| Formula | Space group | Functional | V/N [Å3/atom] |
|---|---|---|---|
| Ge2BiGaTe5 | P3m1 | rev-vdW-DF2 | 29.2 |